Task: estimate the r2SCAN+rVV10 result for P21/c HfO2 with 12.5% of the cations replaced by Gd and 12.5% by Ta (zero stress, one Hf24Gd4Ta4O64 special quasirandom structure (SQS)).
Answer: mean Born effective charge of Gd 3.97 e, mean Born effective charge of Hf 5.18 e, mean Born effective charge of Ta 6.21 e and mean Born effective charge of O -2.58 e

Q: What does r2SCAN+rVV10 give for gadolinium-doped HfO2 in the polar Pca2_1 phase, Gd on 6.25% of cation sites with compensating V_O on 1.56% of O sites ((001) film, εxx = εyy = +2%, single SQS cell (Hf30Gd2O63))?
A: The mean Born effective charge of Gd is 3.99 e, the mean Born effective charge of Hf is 5.17 e and the mean Born effective charge of O is -2.59 e.

Task: estimate the r2SCAN+rVV10 result for monoclinic (P21/c) ZrO2 with Gd on 6.25% of the cation sites and compensating vacancies on 1.56% of the O sites (clamped to the polar phase's (001) plane at -3% biaxial strain, in its own lowest orientation, one quasi-random Zr30Gd2O63 cell) (remark: the monoclinic phase is strongly distorted).
Answer: mean Born effective charge of Gd 3.99 e, mean Born effective charge of Zr 5.28 e and mean Born effective charge of O -2.64 e

Q: What does r2SCAN+rVV10 give for Hf0.5Zr0.5O2 in the tetragonal P42/nmc structure with Gd replacing 12.5% of the cations, charge-balanced by vacancies on 3.12% of the O sites (on a (001) polar-phase template at +2% epitaxial strain, in its own energetically favored orientation, one Hf14Zr14Gd4O62 quasirandom configuration) (remark: the tetragonal cell is distorted, and is tetragonal only on average)?
A: The mean Born effective charge of Gd is 3.96 e, the mean Born effective charge of Hf is 5.18 e, the mean Born effective charge of Zr is 5.28 e and the mean Born effective charge of O is -2.62 e.

Task: estimate the r2SCAN+rVV10 result for gadolinium-doped HfO2 in the polar Pca2_1 phase, Gd on 12.5% of cation sites with compensating V_O on 3.12% of O sites ((001) film, εxx = εyy = -2%, single SQS cell (Hf28Gd4O62)).
Answer: mean Born effective charge of Gd 4.01 e, mean Born effective charge of Hf 5.15 e and mean Born effective charge of O -2.58 e

Task: estimate the r2SCAN+rVV10 result for polar o-ZrO2 co-doped on the cation sublattice with Gd (3.12%) and Ta (3.12%) (zero stress, one Zr30GdTaO64 special quasirandom structure (SQS)).
Answer: mean Born effective charge of Gd 4.09 e, mean Born effective charge of Zr 5.38 e, mean Born effective charge of Ta 6.31 e and mean Born effective charge of O -2.68 e

Task: estimate the r2SCAN+rVV10 result for monoclinic ZrO2, space group P21/c, doped with gadolinium (12.5% of cation sites) and containing 3.12% compensating oxygen vacancies (zero stress, one Zr28Gd4O62 special quasirandom structure (SQS)).
Answer: mean Born effective charge of Gd 4.01 e, mean Born effective charge of Zr 5.24 e and mean Born effective charge of O -2.62 e